DFT results

| Formula | Space group | System | Method | Remark | ΔE relative to P6/mmm [meV atom⁻¹] |
|---|---|---|---|---|---|
| CaCu$_{3}$Si$_{2}$ | P6$_{3}$/mmc | - | vdW-DF-cx | doubtful: it includes the strain energy of another functional's geometry | -29.15 |
| simple hexagonal elemental silicon | - | started as Cmcm | RPA@r²SCAN | - | 0.00 |
| SrPt2Zn3 | Cmcm | - | vdW-DF-C09 | doubtful: it includes the strain energy of another functional's geometry | 24.29 |